Simulation summary

compound  system  theory  remark  result
dissociation of adsorbed CH3OH to adsorbed CH3O and H on Ir(211) with 1.6 preadsorbed acetylacetonate ligands per nm²  1.82 nm² cell, acac: acetylacetonate  harmonic transition-state theory on optB88-vdW//rev-vdW-DF2  the same calculation in rev-vdW-DF2 missed its lab check on clean surfaces' barriers; the layer has a lower arrangement that the search missed; the barrier may be too high, as the path starts above the reactants' lowest state; the search may have missed a lower arrangement of the layer  log10 of the forward rate coefficient in s⁻¹ at 200 °C 5.6; log10 of the forward rate coefficient in s⁻¹ at 300 °C 6.9; log10 of the forward rate coefficient in s⁻¹ at 400 °C 7.9; log₁₀(k_−1/s⁻¹), reverse step, per site with θ = 1 for each reacting adsorbate, T = 300 °C 1.5
decomposition of adsorbed SiH3N(C(CH3)(NCH3))(CH3) to adsorbed N,N'-dimethylacetamidinate and adsorbed SiH3 over the Co/Si-terminated (110) surface of CoSi2  Me-amd: N,N'-dimethylacetamidinate  harmonic transition-state theory on RPBE//rev-vdW-DF2  it probably has a faster way to split; DFT didn't follow the whole path; the reactant is unbound in this method, so this means little  log10 of the forward rate coefficient in s⁻¹ at 200 °C 11.4; log10 of the forward rate coefficient in s⁻¹ at 300 °C 11.6; log10 of the forward rate coefficient in s⁻¹ at 400 °C 11.7
reaction Ru(Me-amd)2(CO)2* → Ru(CH3NC(CH3)NCH2)(Me-amd)(CO)2* + H* on Ru(0001) precovered with 7.5 O per nm²  1.59 nm² cell, Me-amd: N,N'-dimethylacetamidinate  harmonic transition-state theory on r²SCAN+rVV10//rev-vdW-DF2  the same calculation in rev-vdW-DF2 missed its lab check on clean surfaces' barriers; may be too fast, as any rise to the separated fragments isn't counted  log10 of the forward rate coefficient in s⁻¹ at 200 °C 8.6; log10 of the forward rate coefficient in s⁻¹ at 300 °C 9.4; log10 of the forward rate coefficient in s⁻¹ at 400 °C 9.9; log10 of the unblocked reaction probability per gas-surface encounter at 300 °C (no blocking by the layer) 0.0
reaction Cu(P(CH3)3)(acac)* → Cu(P(CH3)3)* + acac* on Al-terminated θ-CuAl2(001) precovered with 21.9 Cu per nm²  1.83 nm² cell, acac: acetylacetonate  harmonic transition-state theory on r²SCAN+rVV10//rev-vdW-DF2  the same calculation in rev-vdW-DF2 missed its lab check on clean surfaces' barriers; the surface itself rearranges; a bond is so stretched that an adsorbate may be little more than its pieces; the layer rearranges into a lower form than its reference; an adsorbed state may be short-lived; it may split as it lands; the saddle has no imaginary mode on a rigid slab; counts from the reactant's rearranged layer; the layer is metastable; may be too fast, as any rise to the separated fragments isn't counted  log10 of the forward rate coefficient in s⁻¹ at 200 °C 8.8; log10 of the forward rate coefficient in s⁻¹ at 300 °C 9.4; log10 of the forward rate coefficient in s⁻¹ at 400 °C 9.9
reaction Cu(hfac)(cod)* + O* → Cu(hfac)* + cyclo[CH(O)CH2CH2CHCHCH2CH2CH]* on Cu(111)  cod: 1,5-cyclooctadiene, hfac: hexafluoroacetylacetonate  harmonic transition-state theory on rev-vdW-DF2  this method missed its lab check on barriers; the saddle is only one stage's, and another may be higher; the barrier may be far too high, as the path may not begin at the reactant's lowest pose; DFT didn't follow the whole path  log10 of the forward rate coefficient in s⁻¹ per surface site at 200 °C, for unit coverages of the reactants 0.2; log10 of the forward rate coefficient in s⁻¹ per surface site at 300 °C, for unit coverages of the reactants 2.2; log10 of the forward rate coefficient in s⁻¹ per surface site at 400 °C, for unit coverages of the reactants 3.7; log₁₀(k_−1/s⁻¹), reverse step, per site with θ = 1 for each reacting adsorbate, T = 300 °C 4.0
reaction Mo(N(CH3)2)4* + H* → Mo(N(CH3)2)3* + HN(CH3)2* on Mo(321)  -  harmonic transition-state theory on RPBE//rev-vdW-DF2  the barrier may be far too high, as the path may not begin at the reactant's lowest pose; only an estimate, as no saddle converged  log10 of the forward rate coefficient in s⁻¹ per surface site at 200 °C, for unit coverages of the reactants 4.3; log10 of the forward rate coefficient in s⁻¹ per surface site at 300 °C, for unit coverages of the reactants 5.8; log10 of the forward rate coefficient in s⁻¹ per surface site at 400 °C, for unit coverages of the reactants 6.9; log₁₀(k_−1/s⁻¹), reverse step, per site with θ = 1 for each reacting adsorbate, T = 300 °C -5.1
reaction Ru(dmbd)(CO)3* → Ru(CH3C(CH2)C(CH2)CH2)(CO)3* + H* on Al-terminated RuAl(100) precovered with 14.9 Al per nm²  1.61 nm² cell, dmbd: 2,3-dimethylbutadiene  harmonic transition-state theory on optB88-vdW//rev-vdW-DF2  the same calculation in rev-vdW-DF2 missed its lab check on clean surfaces' barriers; the surface itself rearranges; an adsorbed state may be short-lived; the barrier may be far too high, as the path may not begin at the reactant's lowest pose; the layer is metastable; DFT didn't follow the whole path; may be too fast, as any rise to the separated fragments isn't counted  log10 of the forward rate coefficient in s⁻¹ at 200 °C -2.2; log10 of the forward rate coefficient in s⁻¹ at 300 °C 0.4; log10 of the forward rate coefficient in s⁻¹ at 400 °C 2.2
CH3CH2I* dissociation to CH2CH2I* + H* on CH2CHCH2/Rh(111) with 3.0 CH2CHCH2 species/nm²  surface cell area 1.01 nm²  harmonic transition-state theory on rev-vdW-DF2  this method missed its lab check on clean surfaces' barriers  log10 of the forward rate coefficient in s⁻¹ at 200 °C 2.1; log10 of the forward rate coefficient in s⁻¹ at 300 °C 3.7; log10 of the forward rate coefficient in s⁻¹ at 400 °C 4.9